crystal & symmetry & method & electron effective mass [electron masses] \\
\hline
cesium lead cadmium selenide Cs$_2$PbCd$_2$Se$_4$ & No. 12 & r2SCAN+rVV10 & 0.48 \\
EuReH9 & P63/mmc & r²SCAN & 1.20 \\
ZnIrTeO6 & P-31c & r²SCAN & 4.20 \\
BaMgZnV2O8 & Iba2 & r²SCAN & 3.20 \\
K$_2$H$_2$S & No. 139 & r²SCAN & 0.61 \\
CmCd$_3$P$_3$ & No. 194 & r²SCAN & 0.47 \\
AgGeF$_6$ & No. 12 & r2SCAN+rVV10 & 9.90 \\
C$_{11}$H$_{10}$N$_4$O & No. 41 & r2SCAN+rVV10 & 4.00 \\
Sr2ErPaBi4 & P2/m & r2SCAN+rVV10 & 3.00 \\
Cm$_2$H$_4$Te & No. 166 & r²SCAN & 1.60 \\
calcium rhodium oxide Ca$_6$Rh$_5$O$_{15}$ & No. 155 & r²SCAN & 15.00 \\
calcium chromium tantalum oxide Ca$_2$CrTaO$_6$ & No. 11 & r2SCAN+U & 0.99 \\